First-principles data

the bcc Mo(110) / 7.5 C atoms per nm² / CsCl-type NiAl(110) junction (listed from the bottom up, matched at 9:6 surface cells, strained by up to 2.5%, each crystal's close-packed rows turned from the last one's by 16°) was studied in PBEsol + Landauer transport (remark: the same calculation in r2SCAN missed its lab check on sharp joins of pure metals; an idealized interface), where its resistance-area product equals 1.34 fΩ m², its average electron reflection coefficient, incident from the bottom Mo equals 61.5 %, its mean electron reflection probability for incidence from the upper NiAl equals 58.0 % and its ballistic Landauer conductance per unit area equals 0.4455 ×10¹⁵ S/m². The initial uptake of tetrakis(dimethylamido)hafnium after the inhibitor bis(dimethylamino)dimethylsilane (100 Pa; a full layer wherever it stays) on clean TiN(100) vs. a-HfO2 with 6.7 OH/nm² (precursor partial pressure 10 Pa) was studied in transition-state theory on rev-vdW-DF2//r2SCAN+rVV10 (no better than guessing on published processes) (remark: this method missed its lab check on sticking probabilities; first steps on ideal surfaces, not a film's selectivity; one patch of a glass that a learned potential made; the limits are for a further step that takes 1 s or no time; this approach missed its lab check on selectivity; uptake on HfO2 is rough; uptake on TiN(100) is rough), where its log₁₀ of uptake rate on TiN(100) over HfO2 (lower limit, 150 °C) equals 12.8, its log₁₀ of uptake rate on TiN(100) over HfO2 (lower limit, 250 °C) equals 12.5, its log₁₀ of uptake rate on TiN(100) over HfO2 (lower limit, 350 °C) equals 12.3, its upper limit of lg(R_TiN(100)/R_HfO2) at T = 150 °C equals 20.4, its upper limit of lg(R_TiN(100)/R_HfO2) at T = 250 °C equals 18.7 and its upper limit of lg(R_TiN(100)/R_HfO2) at T = 350 °C equals 17.5. Within r2SCAN+rVV10 on r2SCAN geometries, an extra Bi atom in organosilicate glass (SiCOH) with CH2 as a quarter of its bridges (averaged over cells with only the lowest-energy site of each counted) (remark: not checked against measurements; the glass is a bond-switching model) is found to have a (+2/+1) CTL above the VBM of 0.48 eV, a (+1/0) CTL above the VBM of 1.93 eV and a (0/−1) CTL above the VBM of 4.22 eV. the gas-phase reaction GeMe3F → GeMe3 + F was studied in CCSD(T)//PBE0-D3(BJ), where its bond dissociation enthalpy at 298 K equals 560.9 kJ/mol. Within HSE06 on r2SCAN geometries, an O atom (bonded to 3 In and 1 Zn; to 3 In without the defect; 3.26 Å from the defect) at interstitial H (charge +1; as a hydroxyl; nearest metals In at 2.4 Å, In at 2.6 Å, Ga at 2.7 Å, In at 3.1 Å and In at 3.3 Å) in amorphous In-Ga-Zn oxide (In:Ga:Zn = 2:2:1) (remark: such values missed their lab check; a learned potential made the glass; includes a lasting rearrangement of the glass) is found to have a ¹⁷O NMR quadrupolar coupling parameter C_Q of -2.60 MHz. Within r2SCAN-D4//ωB97X-D3(BJ), electron-impact ion-pair formation from gas-phase CHF2O giving CHF2⁺ and O⁻ (parent molecule: difluoromethoxy radical) (remark: not checked against measurements) is found to have a minimum energy thermochemically required for the reaction at 0 K of 11.64 eV. Within RPBE//rev-vdW-DF2, the dissociation step Mo(NH2)F6(ad) → MoF6(ad) + NH2(ad) on β-Mo2N(001) with mixed Mo/N termination (remark: this method puts whole depositions too far uphill) is found to have a ΔE_rxn (species adsorbed separately) of -0.34 eV. Within harmonic transition-state theory on r2SCAN+rVV10//rev-vdW-DF2, the reaction Ta(CH3)2Cl* → Ta(CH3)2* + Cl* on N-terminated ε-TaN(10-11) (remark: the same calculation in rev-vdW-DF2 missed its lab check on barriers) is found to have a 200 °C forward rate constant, log10(k/s⁻¹) of 11.0, a 300 °C forward rate constant, log10(k/s⁻¹) of 11.4, a 400 °C forward rate constant, log10(k/s⁻¹) of 11.7 and a log10 of the site-normalized backward rate constant in s⁻¹ at unit coverages, 300 °C of 6.6. the reaction Pt(acac)* → Pt* + acac* on Si-terminated PtSi(011) (axes b < a < c) (acac: acetylacetonate) was studied in harmonic transition-state theory on rev-vdW-DF2 (remark: this method missed its lab check on barriers), where its 200 °C forward rate constant, log10(k/s⁻¹) equals 7.5, its 300 °C forward rate constant, log10(k/s⁻¹) equals 8.5, its 400 °C forward rate constant, log10(k/s⁻¹) equals 9.2 and its log10 of the site-normalized backward rate constant in s⁻¹ at unit coverages, 300 °C equals 10.9. Within rev-vdW-DF2, an ordered monolayer of the alkyne C12H5F17 (R-C≡CH → RCC* + ½ H2, R = 1H,1H,2H,2H-perfluorodecyl) on bare Mo(110) (2.38 molecules per nm², 1 per cell) is found to have a number of gauche defects in the tails of 0 per cell, an average number of bonds to the surface of 6 per molecule and an average C–Mo bond length (molecule–surface) of 2.21 angstrom. Within r²SCAN, ordered Ge-for-Si substitution (1 per 8 Si sites) in silicon (Si) [Fd-3m, #227] (charge-neutral Si7Ge cell with P-43m symmetry, under [111] uniaxial tensile stress, remaining stresses zero) is found to have a true stress at 1% tensile strain of 1.86 GPa, a true stress at 2.5% tensile strain of 4.58 GPa, a true stress at 5% tensile strain of 8.82 GPa, a true stress at 7.5% tensile strain of 12.6 GPa, a true stress at 10% tensile strain of 15.7 GPa and a true stress at 12.5% tensile strain of 18.2 GPa. Within transition-state theory on optB88-vdW//r2SCAN+rVV10 (no better than guessing on published processes), the initial uptake of bis(ethylcyclopentadienyl)ruthenium with no inhibitor on clean Ru(0001) compared with amorphous Ta2O5 with an OH density of 4.7 nm⁻² (precursor partial pressure 10 Pa) (remark: r2SCAN+rVV10 missed its lab check on sticking probabilities; first steps on ideal surfaces, not a film's selectivity; one patch of a glass that a learned potential made; the limits are for a further step that takes 1 s or no time; the slab has a lower form; this approach missed its lab check on selectivity; uptake on Ru(0001) may be too high) is found to have a lower estimate of log10 of the relative uptake rate, Ru(0001) vs. Ta2O5, at T = 150 °C of 0.0, a lower estimate of log10 of the relative uptake rate, Ru(0001) vs. Ta2O5, at T = 250 °C of 0.0, a log10(uptake rate on Ru(0001) / uptake rate on Ta2O5) at 150 °C, upper limit of 6.9 and a log10(uptake rate on Ru(0001) / uptake rate on Ta2O5) at 250 °C, upper limit of 5.8.